{"formula": "baddeleyite-type HfO2", "case": "Ru_i, spin magnetic moments of 1 and 2 μB in charge states +3 and +2, respectively", "xc": "DD-r2SCAN", "remark": "a lower electronic state was found; the spin is unsure; from an extrapolated curve; such barriers missed their lab check, and real ones can be far lower", "electron capture barrier Eb (classical, CCD, initial charge state q = +3) [eV]": 0.74}